Calculated properties

Formula & Case & Functional & Remark & Result \\
\hline
amorphous SiO2 with 4.1 OH/nm² & (cyclopentadienyl)tris(dimethylamido)hafnium adsorbed on a full inhibitor layer of octylphosphonic acid (bound by OctPO3H2 + OH* → PC8H18O3* + H2O; 4.1 per nm²), less one molecule per cell,, surface cell area 1.45 nm², p = 10 Pa & transition-state theory on ωB97M-V//r²SCAN+rVV10 & not checked against measurements; one patch of a glass that a learned potential made; the reference layer relaxed to a lower form; the slab has a lower form; with estimated vibrations & log10 of the equilibrium fractional coverage by the intact molecule, ignoring reactions (250 °C) -6.4 \\
amorphous HfO2 with 6.7 OH/nm² & reaction [C4H9S]* + HfCp(OMe)3 → OMe* + [C4H9S]Hf(C5H5)(OMe)2 (HfCp(OMe)3 = (cyclopentadienyl)trimethoxohafnium) at a full inhibitor layer of butanethiol (bound by BuSH + OH* → C4H9S* + H2O; 3.3 per nm²), 1.19 nm² supercell & r²SCAN+rVV10 & not checked against measurements; from a constrained structure, not a true saddle; one patch of a glass that a learned potential made & transition-state energy (relative to the separated reactants) -0.53 eV; activation barrier (from the adsorbed state) 0.22 eV \\
clean TiN (100) facet & Mo(CO)6 adsorbed, 1.16 nm² supercell & r²SCAN+rVV10 & - & change in the cell's dipole moment on adsorption (positive if its positive end points outward) -0.69 e Å; change in work function on adsorption 1.03 eV; zero-point correction to the adsorption energy -0.01 eV; harmonic entropy of adsorption (250 °C, 1 bar) -222 J/(mol K) \\
bare W(110) surface & reaction Hf(NMe2)4 → C8H23HfN4* + H* (by C-H scission; Hf(NMe2)4 = tetrakis(dimethylamido)hafnium) at a full inhibitor layer of (3-aminopropyl)triethoxysilane (bound by APTES → SiC7H18NO2* + C2H5O*; 1.3 per nm²), 1.48 nm² supercell & optB88-vdW//r²SCAN+rVV10 & not checked against measurements; its electronic state is in doubt; the reference layer relaxed to a lower form & activation barrier (from the adsorbed state) 1.95 eV \\